First-principles data

Formula	Space group	Method	Volume [Å³ per atom]
CoNi3GeSi3	Pm	MACE-MPA-0 (machine-learned potential)	12